Calculations on Li migration by the vacancy mechanism in RhSi in Pnma (on Si's site, paired with a vacancy of Si, axes b < a < c) with r2SCAN yield a Bader charge on Li at the saddle point of 0.83 e, a μ(Li) at the transition state of 0 μ_B, a relaxation volume at the saddle point of -2.6 Å^3, a closest Li-Si contact in the saddle-point configuration of 2.35 Å and a closest Li-Rh contact in the saddle-point configuration of 2.38 Å.
With r2SCAN, we obtain for the Li-Ge pair (Li_{Al}–Ge_{Al}) in w-aluminum nitride (charge -1, atom: Li with 4 N at 2.01 to 2.06 Å, part of the defect) a net Bader charge on Li in the ground state of 0.83 e.
With r2SCAN, we obtain for vacancy-mediated Li diffusion in NbSi2 (niobium disilicide) in P6_222, hexagonal (replacing silicon, with a silicon-site vacancy as its partner) a Bader charge on Li at the saddle point of 0.82 e, a μ(Li) at the transition state of 0 μ_B, a relaxation volume at the saddle point of 3.5 Å^3, a closest Li-Si contact in the saddle-point configuration of 2.42 Å and a closest Li-Nb contact in the saddle-point configuration of 2.61 Å.
With r2SCAN, we obtain for a Li interstitial in Mo3Si (trimolybdenum silicide) in Pm-3n, cubic a Li Bader charge of 0.75 e, an atomic magnetic moment of lithium of 0 μ_B, a trace of the relaxation volume tensor of 11.2 Å^3, a shortest Li-Mo interatomic distance of 2.09 Å and a shortest Li-Si interatomic distance of 2.24 Å.
With r2SCAN+rVV10, we obtain for one Li atom adsorbed on 2% biaxially tensile-strained free-standing pristine monolayer 1H-WSe2 (at its adsorption site) a q_Bader(Li) of 0.90 e, a nearest-neighbour Li–Se distance of 2.49 Å and a nearest-neighbour Li–W distance of 3.10 Å.
Calculations on vacancy-mediated Li diffusion in IrO2 (iridium oxide) in P4_2/mnm, tetragonal (replacing iridium, with an iridium-site vacancy as its partner) with r2SCAN (remark: a structure wasn't relaxed in its final electronic state) yield a QTAIM charge of Li in the ground-state configuration of 0.90 e, a μ(Li) in the lowest-energy state of 0 μ_B, a defect relaxation volume in the ground state of -6.5 Å^3 and a shortest Li–O interatomic distance in the most stable configuration of 2.01 Å.
With r2SCAN, we obtain for Li_{i} migration in Ta2C (tantalum hemicarbide) in P-3m1, trigonal a Bader charge on Li at the saddle point of 0.74 e, a μ(Li) at the transition state of 0 μ_B, a relaxation volume at the saddle point of 10.4 Å^3, a closest Li-C contact in the saddle-point configuration of 1.86 Å and a closest Li-Ta contact in the saddle-point configuration of 2.01 Å.
With r2SCAN, we obtain for an added Li atom in a-TeO2 (in charge state +1, mean value across supercells) (remark: a learned potential made the glass) a Bader charge of Li in the initial state of the migration of 0.90 e, a total magnetization at the starting point of the migration path of 0.0 μ_B, a d_min(Li–X), X = any atom, migration initial state of 1.85 Å and a strain energy of the glass in the initial state of migration of 0.78 eV.
Calculations on Li_{i} migration in Ti2CN in I4_1/amd, tetragonal (ordered alloy) with r2SCAN yield a QTAIM charge of Li in the ground-state configuration of 0.77 e, a μ(Li) in the lowest-energy state of 0 μ_B, a defect relaxation volume in the ground state of 8.6 Å^3, a shortest Li–N interatomic distance in the most stable configuration of 1.81 Å, a shortest Li–C interatomic distance in the most stable configuration of 1.92 Å and a shortest Li–Ti interatomic distance in the most stable configuration of 2.05 Å.
Calculations on vacancy-mediated Li diffusion in Os (osmium) in P6_3/mmc, hexagonal (replacing osmium, with an osmium-site vacancy as its partner) with r2SCAN yield a Bader charge on Li at the saddle point of 0.82 e, a μ(Li) at the transition state of 0 μ_B, a relaxation volume at the saddle point of -4.4 Å^3 and a closest Li-Os contact in the saddle-point configuration of 2.40 Å.
With r2SCAN, we obtain for the Li-Be pair (Li_{i}–Be_{Ga}) in ZB gallium arsenide (charge 0, atom: Li with 1 Be at 2.41 Å, 3 Ga at 2.60 Å and 6 As at 2.68 to 2.89 Å, part of the defect) a net Bader charge on Li in the ground state of 0.85 e.